* Ga4Sc2Hf (Immm): SevenNet-0 (machine-learned potential) enthalpy of formation -0.5 eV per atom
* PtSnZrS6 (P3m1): r2SCAN+rVV10 V/N 21 Å^3/atom